DFT results

Crystal & Symmetry & System & Theory & Change of the cell's net moment with one Be atom added [μB] \\
\hline
YHf$_3$N$_4$ & P6$_3$/mmc & point defect Be$_{\mathrm{i}}$ & r²SCAN & 0.00 \\
VMoC & P3m1 & point defect Be$_{\mathrm{i}}$ & r²SCAN & 0.00 \\